Simulation summary

Ru2IrCo4 (R3m), (11-20) surface, 6.5 Å film
functional: DFT-PBEsol
mean nearest-neighbour distance: 2.394 Å
extent of the slab's atomic coordinates along the surface normal: 5.133 Å
minimum atomic pair distance r<sub>min</sub>: 2.323 Å

Cu2InAlS4 (I-42m), (100) surface, 10.8 Å film
functional: DFT-r2SCAN
mean nearest-neighbour distance: 2.289 Å
extent of the slab's atomic coordinates along the surface normal: 10.46 Å
minimum atomic pair distance r<sub>min</sub>: 2.190 Å

TaW<sub>5</sub> (100) surface (C2/m, No. 12), 9.5 Å slab
functional: DFT-r2SCAN
mean nearest-neighbour distance: 2.672 Å
extent of the slab's atomic coordinates along the surface normal: 7.783 Å
minimum atomic pair distance r<sub>min</sub>: 2.590 Å

CsVMo<sub>2</sub>O<sub>8</sub>, (10-10) thin film, ca. 15 Å thick, outermost molybdenum exchanged for tungsten
functional: DFT-PBEsol
mean nearest-neighbour distance: 1.850 Å
z<sub>max</sub> − z<sub>min</sub> of the atomic positions: 12.76 Å
nearest-neighbour separation between a substitutional atom and the host film: 1.725 Å

Ag2Cu3Al, (001) film, about 13 Å thick (on the ordered crystal's own axes), with Pt for the outermost Ag
functional: DFT-PBEsol
mean nearest-neighbour distance: 2.526 Å
z<sub>max</sub> − z<sub>min</sub> of the atomic positions: 10.74 Å
nearest-neighbour separation between a substitutional atom and the host film: 2.425 Å

W<sub>2</sub>RuNi (100) surface (I4/mmm, No. 139), 7.6 Å slab
functional: DFT-r2SCAN
mean nearest-neighbour distance: 2.595 Å
extent of the slab's atomic coordinates along the surface normal: 5.608 Å
minimum atomic pair distance r<sub>min</sub>: 2.576 Å

HgGa<sub>2</sub>Se<sub>2</sub> (010) surface (C2/m, No. 12), 9.3 Å slab
functional: DFT-PBEsol
mean nearest-neighbour distance: 2.537 Å
extent of the slab's atomic coordinates along the surface normal: 7.843 Å
minimum atomic pair distance r<sub>min</sub>: 2.297 Å

MgCd<sub>4</sub>S<sub>2</sub>Te<sub>3</sub> (11-20) surface (R3m, No. 160), 4.4 Å slab
functional: DFT-r2SCAN
mean nearest-neighbour distance: 2.567 Å
extent of the slab's atomic coordinates along the surface normal: 3.111 Å
minimum atomic pair distance r<sub>min</sub>: 2.381 Å

InGaSSe (Pmn21), (100) surface, 3.9 Å film
functional: DFT-PBEsol
mean nearest-neighbour distance: 2.451 Å
extent of the slab's atomic coordinates along the surface normal: 3.139 Å
minimum atomic pair distance r<sub>min</sub>: 2.287 Å

titanium(IV) selenide (TiSe<sub>2</sub>) (Fd-3m, No. 227), (001) surface, 12.6 Å slab
functional: DFT-r2SCAN
mean nearest-neighbour distance: 2.492 Å
extent of the slab's atomic coordinates along the surface normal: 10.64 Å
minimum atomic pair distance r<sub>min</sub>: 2.414 Å

FeRh<sub>3</sub>Al<sub>2</sub> (101) surface (P4/mmm, No. 123), 11.2 Å slab
functional: DFT-r2SCAN
mean nearest-neighbour distance: 2.511 Å
extent of the slab's atomic coordinates along the surface normal: 10.04 Å
minimum atomic pair distance r<sub>min</sub>: 2.437 Å

IrCo<sub>4</sub>Pt (10-10) surface (P-3m1, No. 164), 6.8 Å slab
functional: DFT-PBEsol
mean nearest-neighbour distance: 2.393 Å
extent of the slab's atomic coordinates along the surface normal: 5.413 Å
minimum atomic pair distance r<sub>min</sub>: 2.287 Å